Simulation summary

| Crystal | Symmetry | Functional | Result | measured |
|---|---|---|---|---|
| Sr2PdH4 | Pnma | r2SCAN shifted to the HSE06 gap | refractive index at long wavelengths 2.37; electronic permittivity 5.63; refractive index at 589 nm 2.61; birefringence at long wavelengths 0.042; birefringence at 589 nm 0.082; onset of direct absorption at 1 per μm 2.87 eV | - |
| lead(II) oxide | Pmn2₁ | r2SCAN+rVV10 shifted to the HSE06 gap | refractive index at long wavelengths 2.54; electronic permittivity 6.43; refractive index at 589 nm 2.73; birefringence at long wavelengths 0.143; birefringence at 589 nm 0.206; Abbe number 8.9 | PbO (litharge, P4/nmm): refractive index = 2.61 (average index, visible); PbO (phase not stated): size of the birefringence = 0.13 |
| Na2B2O4(OH)4·6H2O | P-1 | r2SCAN+rVV10 shifted to the HSE06 gap | refractive index at long wavelengths 1.48; electronic permittivity 2.19; refractive index at 589 nm 1.49; birefringence at long wavelengths 0.080; birefringence at 589 nm 0.084; Abbe number 82 | - |
| Zn₉Mn₃(PO₄)₈ | P1̄ | r2SCAN+U shifted to the HSE06 gap | refractive index at long wavelengths 1.65; electronic permittivity 2.71; refractive index at 589 nm 1.66; birefringence at long wavelengths 0.034; birefringence at 589 nm 0.036; Abbe number 65 | - |
| NaGe₃AsP₂ | Pmc2₁ | r2SCAN shifted to the HSE06 gap | refractive index at long wavelengths 3.09; electronic permittivity 9.58; refractive index at 589 nm 3.63; birefringence at long wavelengths 0.202; birefringence at 589 nm 0.320; onset of direct absorption at 1 per μm 2.01 eV | - |
| Ca₆ThTe₈ | Fm3̄m | r2SCAN shifted to the HSE06 gap + SOC | refractive index at long wavelengths 2.51; electronic permittivity 6.29; refractive index at 589 nm 2.79; onset of direct absorption at 1 per μm 2.46 eV; calculated onset above band gap 0.62 eV; onset of direct absorption at 10 per μm 2.82 eV | - |
| Ti₂ON₂ | P1 | r2SCAN shifted to the HSE06 gap | refractive index at long wavelengths 2.99; electronic permittivity 8.92; refractive index at 589 nm 3.30; birefringence at long wavelengths 0.026; birefringence at 589 nm 0.035; onset of direct absorption at 1 per μm 2.65 eV | - |
| AcZnIO₆ | P312 | r2SCAN shifted to the HSE06 gap | refractive index at long wavelengths 1.85; electronic permittivity 3.42; refractive index at 589 nm 1.87; birefringence at long wavelengths 0.005; birefringence at 589 nm 0.006; Abbe number 46 | - |